Computed values

Q: What does MACE-MPA-0 (machine-learned potential) give for hexagonal PtCoFe2 (#187)?
A: The E_form is 0.01 eV per atom.

Task: estimate the LDA result for rhombohedral Au4CdAs2 (#166).
Answer: E_form 0.14 eV per atom

Task: estimate the r2SCAN result for hexagonal In2N (#186).
Answer: E_form 0.20 eV per atom

Q: What does rMS-RPBEl give for cubic GaSc3 (#221)?
A: The E_form is -0.30 eV per atom.

Q: What does PBEsol give for monoclinic Ca2GeSe4 (#11)?
A: The E_form is -1.18 eV per atom.

Task: estimate the HSE06 result for LuCuSn2 (P4/nmm) (remark: doubtful: it includes the strain energy of another functional's geometry).
Answer: E_form -0.44 eV per atom

Q: What does r2SCAN give for monoclinic Zn2Cd2TeS3 (#8)?
A: The E_form is -0.77 eV per atom.

Q: What does PBEsol give for InGa3AsSb3 (P3m1)?
A: The E_form is -0.10 eV per atom.